Calculated properties

At the r2SCAN meta-GGA level, VFeP in P2<sub>1</sub>/m, monoclinic shows a plasma frequency of 1.19 eV, a rms Fermi velocity of 1.47 ×10⁵ m/s, a resistivity times mean free path of 54.7 ×10⁻¹⁶ Ω m², a lowest plasma frequency of 0.69 eV, a highest plasma frequency of 1.51 eV and a resistivity times mean free path along best axis of 37.1 ×10⁻¹⁶ Ω m².
At the r2SCAN meta-GGA level, LuTiGe in P4/nmm shows a plasma frequency of 2.85 eV, a rms Fermi velocity of 3.90 ×10⁵ m/s, a resistivity times mean free path of 25.2 ×10⁻¹⁶ Ω m², a lowest plasma frequency of 1.62 eV, a highest plasma frequency of 3.30 eV and a resistivity times mean free path along best axis of 19.4 ×10⁻¹⁶ Ω m².
At the r2SCAN meta-GGA level, Ta<sub>4</sub>AuAlC<sub>2</sub> in P-6m2, hexagonal shows a plasma frequency of 3.85 eV, a rms Fermi velocity of 5.01 ×10⁵ m/s, a resistivity times mean free path of 17.6 ×10⁻¹⁶ Ω m², a lowest plasma frequency of 2.24 eV, a highest plasma frequency of 4.44 eV and a resistivity times mean free path along best axis of 13.1 ×10⁻¹⁶ Ω m².
At the r2SCAN meta-GGA level, Y<sub>2</sub>AlSi in Amm2, orthorhombic shows a plasma frequency of 2.39 eV, a rms Fermi velocity of 3.97 ×10⁵ m/s, a resistivity times mean free path of 36.4 ×10⁻¹⁶ Ω m², a lowest plasma frequency of 0.98 eV, a highest plasma frequency of 3.84 eV and a resistivity times mean free path along best axis of 14.6 ×10⁻¹⁶ Ω m².
At the r2SCAN meta-GGA level, Sc<sub>2</sub>Mg<sub>2</sub>AgAu<sub>2</sub>Zn in P-4m2, tetragonal shows a plasma frequency of 5.03 eV, a rms Fermi velocity of 5.73 ×10⁵ m/s, a resistivity times mean free path of 11.9 ×10⁻¹⁶ Ω m², a lowest plasma frequency of 4.94 eV, a highest plasma frequency of 5.07 eV and a resistivity times mean free path along best axis of 11.6 ×10⁻¹⁶ Ω m².
At the r2SCAN meta-GGA level, La<sub>8</sub>CuIn<sub>2</sub> in C2/m, monoclinic shows a plasma frequency of 2.03 eV, a rms Fermi velocity of 2.56 ×10⁵ m/s, a resistivity times mean free path of 32.5 ×10⁻¹⁶ Ω m², a lowest plasma frequency of 1.76 eV, a highest plasma frequency of 2.33 eV and a resistivity times mean free path along best axis of 26.5 ×10⁻¹⁶ Ω m².
According to r2SCAN meta-GGA, Ir5CuGa4 in P4/mmm has a plasma frequency of 4.94 eV, a rms Fermi velocity of 7.09 ×10⁵ m/s, a resistivity times mean free path of 14.9 ×10⁻¹⁶ Ω m², a lowest plasma frequency of 3.76 eV, a highest plasma frequency of 5.44 eV and a resistivity times mean free path along best axis of 12.4 ×10⁻¹⁶ Ω m².
At the r2SCAN meta-GGA level, Sc<sub>3</sub>RhGaAl<sub>2</sub>Si<sub>2</sub> in Amm2, orthorhombic shows a plasma frequency of 2.81 eV, a rms Fermi velocity of 4.12 ×10⁵ m/s, a resistivity times mean free path of 27.2 ×10⁻¹⁶ Ω m², a lowest plasma frequency of 2.77 eV, a highest plasma frequency of 2.84 eV and a resistivity times mean free path along best axis of 23.2 ×10⁻¹⁶ Ω m².